Calculated properties

Crystal & Case & Theory & Remark & Result \\
\hline
aqueous cleavage of the Si-N bond of Si(OH)2-NH in the ring Si(OH)2NH(SiH2NH) (a cluster model of silicon nitride) by water & 3 further explicit waters, in pure water, associative path & LC-ωPBE-D3(BJ)/SMD//B3LYP-D4 & this method missed its lab check; in ωB97M-V/SMD it lies below a neighboring minimum, so is no barrier from that side & Gibbs energy of the second transition state relative to the separated reactants (Si-N breaks and 3 H transfers, 25 °C) 31.5 kJ/mol \\
aqueous cleavage of the Si-Sb bond of SiH2(OH)-SbH2 (a cluster model of antimony-doped silicon) by HF & 3 further explicit waters, etchant at 1 mol/L, associative path & ωB97M-V/SMD//B3LYP-D4 & this method missed its lab check; in ωB97M-V/SMD it lies below a neighboring minimum, so is no barrier from that side & Gibbs energy of the second transition state relative to the separated reactants (Si-Sb breaks, 25 °C) 43.9 kJ/mol; Gibbs energy of the third transition state relative to the separated reactants (H transfer, 25 °C) 29.5 kJ/mol \\
attack of HF(aq) that breaks the Si–N bond of Si(NHSiH3)(NH2)2-NHSiH3 (a cluster representing silicon nitride) & 3 further explicit waters, etchant at 1 mol/L, associative path & PBE0-D3(BJ)/SMD//B3LYP-D4 & this method missed its lab check; in ωB97M-V/SMD it lies below a neighboring minimum, so is no barrier from that side & Gibbs energy of the second transition state relative to the separated reactants (2 H transfers, 25 °C) 12.0 kJ/mol; Gibbs energy of the third transition state relative to the separated reactants (H transfer, 25 °C) 16.5 kJ/mol; Gibbs energy of the fourth transition state relative to the separated reactants (Si-N breaks, 25 °C) -4.3 kJ/mol \\
Si-Ge hydrolysis step in acidic wet etching of SiGe (modeled by the Si(GeH3)(OH)2-GeH3 cluster) with aqueous H3O⁺ & 3 further explicit waters, etchant at 1 mol/L, direct path with no adduct & r2SCAN-D4/SMD//B3LYP-D4 & this method missed its lab check; in ωB97M-V/SMD it lies below a neighboring minimum, so is no barrier from that side; probably too high, as the hydronium must stay beside the bond & Gibbs energy of the second transition state relative to the separated reactants (2 H transfers, 25 °C) 82.8 kJ/mol \\
acid attack by aqueous H3O⁺ that hydrolyzes the Si-O bond of the Si oxynitride model cluster Si(NH2)(OH)2-OSiH3 & 3 further explicit waters, etchant at 1 mol/L, associative path & r2SCAN-D4/SMD//B3LYP-D4 & this method missed its lab check; in ωB97M-V/SMD it lies below a neighboring minimum, so is no barrier from that side & Gibbs energy of the second transition state relative to the separated reactants (H transfer, 25 °C) -9.6 kJ/mol \\
aqueous cleavage of the Si-O bond of Si(OH)2-O in the ring Si(OH)2O(Si(OH)2O) (a cluster model of strained SiO2) by water & 3 further explicit waters, in pure water, associative path & ωB97M-V/SMD//B3LYP-D4 & this method missed its lab check; in ωB97M-V/SMD it lies below a neighboring minimum, so is no barrier from that side & Gibbs energy of the second transition state relative to the separated reactants (H transfer, 25 °C) 8.8 kJ/mol; Gibbs energy of the third transition state relative to the separated reactants (Si-O breaks and H transfer, 25 °C) 10.9 kJ/mol \\
F⁻-induced Si–Si bond scission in the silicon model cluster SiH2(SiH3)–SiH3 in water & 3 further explicit waters, etchant at 1 mol/L, associative path & r2SCAN-D4/SMD//B3LYP-D4 & this method missed its lab check; no saddle was found, so a constrained structure stands in for it & Gibbs energy of the second transition state relative to the separated reactants (Si-Si breaks, 25 °C) 103.8 kJ/mol \\
attack of H2SO4(aq) that breaks the Si–N bond of Si(NH2)3-N(SiH3)2 (a cluster representing silicon nitride) & 3 further explicit waters, etchant at 1 mol/L, its parts already together, associative path & PBE0-D3(BJ)/SMD//B3LYP-D4 & this method missed its lab check; in ωB97M-V/SMD it lies below a neighboring minimum, so is no barrier from that side & Gibbs energy of the second transition state relative to the separated reactants (H transfer, 25 °C) -51.9 kJ/mol \\
cleavage of the B–O bond in the borosilicate glass model cluster BF2-OSi(OH)3 by aqueous HF & 3 further explicit waters, etchant at 1 mol/L, associative path & LC-ωPBE-D3(BJ)/SMD//B3LYP-D4 & this method missed its lab check; no saddle was found, so a constrained structure stands in for it & Gibbs energy of the second transition state relative to the separated reactants (B-O breaks and H transfer, 25 °C) 45.3 kJ/mol \\
Si-O bond breaking by HF(aq) in a cluster model of HSQ (SiH2(OH)-OSiH3) & 3 further explicit waters, etchant at 1 mol/L, associative path & r2SCAN-D4/SMD//B3LYP-D4 & this method missed its lab check; in ωB97M-V/SMD it lies below a neighboring minimum, so is no barrier from that side & Gibbs energy of the second transition state relative to the separated reactants (H transfer, 25 °C) 27.6 kJ/mol; Gibbs energy of the third transition state relative to the separated reactants (Si-O breaks, 25 °C) 32.3 kJ/mol \\
HF2⁻-induced Si–Si cleavage of Si(SiH3)2(OH)-SiH3 in water (cluster model for Si) & 4 further explicit waters, etchant at 1 mol/L, associative path & ωB97M-V/SMD//B3LYP-D4 & this method missed its lab check; no saddle was found, so a constrained structure stands in for it & Gibbs energy of the second transition state relative to the separated reactants (Si-Si breaks, 25 °C) 70.2 kJ/mol \\
aqueous Si–Ge scission in a Si(GeH3)(OH)2-GeH3 cluster used to model SiGe (H2O as the attacking species, ethylenediamine as the promoter) & 3 further explicit waters, etchant at 1 mol/L, associative path & ωB97M-V/SMD//B3LYP-D4 & this method missed its lab check; in ωB97M-V/SMD it lies below a neighboring minimum, so is no barrier from that side & Gibbs energy of the second transition state relative to the separated reactants (Si-Ge breaks and H transfer, 25 °C) 22.7 kJ/mol \\
water-induced Si–Ge bond scission in aqueous SiH(SiH3)2-GeH3 (a molecular model of SiGe) & 3 further explicit waters, in pure water, direct path with no adduct & PBE0-D3(BJ)/SMD//B3LYP-D4 & this method missed its lab check; in ωB97M-V/SMD it lies below a neighboring minimum, so is no barrier from that side & Gibbs energy of the second transition state relative to the separated reactants (H transfer, 25 °C) 128.9 kJ/mol \\
the aqueous cleavage of the Si-N bond of Si(OH)3-NH2 (a cluster model of silicon nitride) by F⁻ & no further explicit waters, etchant at 1 mol/L, associative path & PBE0-D3(BJ)/SMD//B3LYP-D4 & this method missed its lab check; in ωB97M-V/SMD it lies below a neighboring minimum, so is no barrier from that side; with so few waters the separated reactants lie too high, so the etchant seems too reactive & Gibbs energy of the second transition state relative to the separated reactants (Si-N breaks, 25 °C) -17.0 kJ/mol \\
reaction in which H2O2 oxidizes the Ge–Si bond of Ge(OSiH3)(SiH3)2-SiH3, a molecular model of SiGe underneath its native oxide, in water & 3 further explicit waters, etchant at 1 mol/L, multistep oxidation & LC-ωPBE-D3(BJ)/SMD//B3LYP-D4 & this method missed its lab check; no saddle was found, so a constrained structure stands in for it & Gibbs energy of the second transition state relative to the separated reactants (Ge-Si breaks, 25 °C) 102.5 kJ/mol \\
HF2⁻-induced splitting of the Si–N bond of the water-solvated silicon nitride cluster Si(NH2)(OH)2-NHSiH3 & 3 further explicit waters, etchant at 1 mol/L, associative path & PBE0-D3(BJ)/SMD//B3LYP-D4 & this method missed its lab check; in ωB97M-V/SMD it lies below a neighboring minimum, so is no barrier from that side & Gibbs energy of the second transition state relative to the separated reactants (H transfer, 25 °C) 22.2 kJ/mol; Gibbs energy of the third transition state relative to the separated reactants (H transfer, 25 °C) 20.4 kJ/mol \\
the aqueous cleavage of the Hf-O bond of Hf(OH)3-OSi(OH)3 (a cluster model of a silicate of Hf) by H3PO4 & 3 further explicit waters, etchant at 1 mol/L, a path on which the metal first binds the new group & PBE0-D3(BJ)/SMD//B3LYP-D4 & this method missed its lab check; in ωB97M-V/SMD it lies below a neighboring minimum, so is no barrier from that side; includes the metal's uptake of water; the metal may hold too few waters; forms with a further bridge, which can be much lower, were left out & Gibbs energy of the second transition state relative to the separated reactants (H transfer, 25 °C) -62.2 kJ/mol \\
bond-cleaving attack of water, assisted by F⁻, on the Si–N bond of the Si3N4 cluster model Si(NHSiH3)3-NH2 in the aqueous phase & 3 further explicit waters, etchant at 1 mol/L, associative path & LC-ωPBE-D3(BJ)/SMD//B3LYP-D4 & this method missed its lab check; in ωB97M-V/SMD it lies below a neighboring minimum, so is no barrier from that side & Gibbs energy of the second transition state relative to the separated reactants (Si-N breaks, 25 °C) 16.9 kJ/mol \\
HF-mediated splitting of the Hf–O bond in the HfF3-OSi(OH)3 cluster model of hafnium silicate in aqueous media & 3 further explicit waters, etchant at 1 mol/L, a path on which the metal first binds the new group & ωB97M-V/SMD//B3LYP-D4 & this method missed its lab check; in ωB97M-V/SMD it lies below a neighboring minimum, so is no barrier from that side; includes the metal's uptake of water; the metal may hold too few waters; forms with a further bridge, which can be much lower, were left out & Gibbs energy of the second transition state relative to the separated reactants (H transfer, 25 °C) -45.0 kJ/mol; Gibbs energy of the third transition state relative to the separated reactants (H transfer, 25 °C) -84.5 kJ/mol \\
the aqueous cleavage of the Si-N bond of Si(OH)3-NH2 (a cluster model of silicon nitride) by acid hydrolysis with H3O⁺ & 6 further explicit waters, etchant at 1 mol/L, associative path & ωB97M-V/C-PCM//B3LYP-D4 & this method missed its lab check; in ωB97M-V/SMD it lies below a neighboring minimum, so is no barrier from that side & Gibbs energy of the second transition state relative to the separated reactants (H transfer, 25 °C) -13.4 kJ/mol \\
Si–Si cleavage step in silicon wet etching by aqueous OH⁻ with N(CH3)4⁺ (cluster model Si(SiH3)(OH)2-SiH3) & 3 further explicit waters, etchant at 1 mol/L, its parts already together, associative path & PBE0-D3(BJ)/SMD//B3LYP-D4 & this method missed its lab check; in ωB97M-V/SMD it lies below a neighboring minimum, so is no barrier from that side & Gibbs energy of the second transition state relative to the separated reactants (Si-Si breaks, 25 °C) 3.2 kJ/mol \\
HF-induced scission of the Si–O linkage of Si(OH)2F-OH in the aqueous phase & 3 further explicit waters, etchant at 1 mol/L, associative path & r2SCAN-D4/SMD//B3LYP-D4 & this method missed its lab check; in ωB97M-V/SMD it lies below a neighboring minimum, so is no barrier from that side & Gibbs energy of the second transition state relative to the separated reactants (H transfer, 25 °C) 10.2 kJ/mol \\
aqueous oxidation of the Si-H bond of Si-H on the dimer of a nine-atom cage cut from Si(100) and capped with H (a cluster model of silicon) by HO2⁻ & 3 further explicit waters, etchant at 1 mol/L, multistep oxidation & ωB97M-V/C-PCM//B3LYP-D4 & this method missed its lab check; probably too high, as this functional overestimates saddles with a long O-O bond & Gibbs energy of the second transition state relative to the separated reactants (H-O forms, Si-H breaks, O-O breaks and H transfer, 25 °C) 85.4 kJ/mol \\
the aqueous cleavage of the Si-Si bond of SiH(GeH3)(SiH3)-SiH3 (a cluster model of SiGe) by F⁻ & 3 further explicit waters, etchant at 1 mol/L, associative path & LC-ωPBE-D3(BJ)/SMD//B3LYP-D4 & this method missed its lab check; no saddle was found, so a constrained structure stands in for it & Gibbs energy of the second transition state relative to the separated reactants (Si-Si breaks, 25 °C) 128.5 kJ/mol \\
the aqueous cleavage of the Si-Ge bond of Si(GeH3)(OH)2-GeH3 (a cluster model of SiGe) by HF & 3 further explicit waters, etchant at 1 mol/L, associative path & ωB97M-V/SMD//B3LYP-D4 & this method missed its lab check; the vibrations don't confirm a saddle & Gibbs energy of the second transition state relative to the separated reactants (Si-Ge breaks, 25 °C) 52.2 kJ/mol \\
aqueous cleavage of the Si-O bond of Si(OH)2(O⁻)-OSiH3 (a cluster model of SiO2 in an alkali) by water (helped by H3PO4) & 3 further explicit waters, etchant at 1 mol/L, associative path & r2SCAN-D4/SMD//B3LYP-D4 & this method missed its lab check; in ωB97M-V/SMD it lies below a neighboring minimum, so is no barrier from that side & Gibbs energy of the second transition state relative to the separated reactants (H transfer, 25 °C) -19.5 kJ/mol; Gibbs energy of the third transition state relative to the separated reactants (H transfer, 25 °C) -14.7 kJ/mol \\
Si–F bond cleavage in Si(OH)F2-F by H2O in aqueous solution & 3 further explicit waters, in pure water, associative path & ωB97M-V/SMD//B3LYP-D4 & this method missed its lab check; in ωB97M-V/SMD it lies below a neighboring minimum, so is no barrier from that side & Gibbs energy of the second transition state relative to the separated reactants (H transfer, 25 °C) 6.3 kJ/mol \\
the aqueous cleavage of the B-O bond of B(OH)2-OSi(OH)3 (a cluster model of borosilicate glass) by water (helped by NH4⁺) & 3 further explicit waters, etchant at 1 mol/L, associative path & PBE0-D3(BJ)/SMD//B3LYP-D4 & this method missed its lab check; in ωB97M-V/SMD it lies below a neighboring minimum, so is no barrier from that side & Gibbs energy of the second transition state relative to the separated reactants (H transfer, 25 °C) 39.9 kJ/mol \\
F⁻-induced Si–O bond scission in the SiO2 model cluster Si(OH)F2-OSiH3 in water & 2 further explicit waters, etchant at 1 mol/L, associative path & r2SCAN-D4/SMD//B3LYP-D4 & this method missed its lab check; in ωB97M-V/SMD it lies below a neighboring minimum, so is no barrier from that side & Gibbs energy of the second transition state relative to the separated reactants (Si-O forms, 25 °C) -1.1 kJ/mol \\
attack by H3PO4(aq) on the SiON model cluster Si(NHSiH3)(OSiH3)(OH)-OSiH3 with rupture of the Si–O bond & 3 further explicit waters, etchant at 1 mol/L, associative path & PBE0-D3(BJ)/SMD//B3LYP-D4 & this method missed its lab check; in ωB97M-V/SMD it lies below a neighboring minimum, so is no barrier from that side & Gibbs energy of the second transition state relative to the separated reactants (2 H transfers, 25 °C) 49.8 kJ/mol \\
the aqueous cleavage of the Si-C bond of Si(OH)3-C2H5 (a cluster model of a low-k film, as made or after a plasma) by water & 3 further explicit waters, in pure water, dissociative path & PBE0-D3(BJ)/SMD//B3LYP-D4 & this method missed its lab check; no saddle was found, so a constrained structure stands in for it & Gibbs energy of the second transition state relative to the separated reactants (Si-O forms, 25 °C) 131.6 kJ/mol \\
H3O⁺-mediated hydrolysis of the Si–C bond of the SiC or SiCO model cluster Si(OH)3-CH2CH2SiH3 in water & 3 further explicit waters, etchant at 1 mol/L, dissociative path & LC-ωPBE-D3(BJ)/SMD//B3LYP-D4 & this method missed its lab check; no saddle was found, so a constrained structure stands in for it; probably too high, as the hydronium must stay beside the bond & Gibbs energy of the second transition state relative to the separated reactants (Si-O forms and H transfer, 25 °C) 125.7 kJ/mol \\